crystal & system & theory & remark & result \\
\hline
GaN(10-10) with all Ga on-top sites singly occupied by NH$_2$ and all N on-top sites by H & band of the Ga-N stretch of NH2 bonded to Ga (2 modes per cell) at the reacting site before the step N-H* + SiMe3(NMe2) → N-SiMe3* + HNMe2, lateral cell size 1.0 nm² & PBEsol & - & average length of the stretching bonds 1.894 Å \\
reaction RuCp2* → Ru(Cp)* + (Cp)* on Ru(0001) precovered with 3.8 CO per nm² & simulation cell of 1.59 nm² in the surface plane & optB88-vdW//rev-vdW-DF2 & the same calculation in rev-vdW-DF2 missed its lab check on clean surfaces' barriers; any barrier to entering the layer is left out; the saddle is mainly another motion than the bond's breaking & apparent activation barrier, referenced to the gas-phase reactant -0.09 eV \\
amorphous Ga-Zn oxide (Ga:Zn = 1:1) & O atom (neighbours Zn at 1.89 Å (which has 3 O), Zn at 1.91 Å (3 O), Zn at 1.95 Å (4 O), Zn at 2.13 Å (4 O); 2.73 Å from the defect) at an O vacancy (charge +2; the missing O was bonded to 1 Ga and 2 Zn; nearest metals Ga at 2.3 Å, Zn at 2.4 Å, Zn at 2.9 Å, Ga at 2.9 Å and Ga at 3.1 Å) & r²SCAN with a full core hole & such values missed their lab check; a learned potential made the glass & shift in the O K-edge absorption threshold with respect to the same atom without the defect -0.09 eV; O K-edge absorption centroid shift relative to the same atom without the defect -0.06 eV \\
the aqueous oxidation of the Al-As bond of AlCl2(H2O)-AsH2 (a cluster model of AlAs) by H2O2 & 3 further explicit waters, etchant at 1 mol/L, multistep oxidation & LC-ωPBE-D3(BJ)/SMD//B3LYP-D4 & this method missed its lab check; B3LYP-D4 and ωB97M-V disagree, so the saddle may be misplaced; the metal has fewer neighbors than in many solids, so may react far more easily than its film; the metal may hold too few waters; ωB97M-V's barriers on metals are below measured ones & effective activation Gibbs energy at 25 °C (maximum rise above the lowest preceding minimum, reactants included) 108.7 kJ/mol; log10 of the pseudo-first-order Eyring rate constant per bond in s⁻¹ at 25 °C and 1 mol/L etchant -6.2 \\